## gaseous SnFCl2, name: dichlorofluorotin
ωB97X-D3(BJ) results
zero-point vibrational energy (ZPVE): 0.110 eV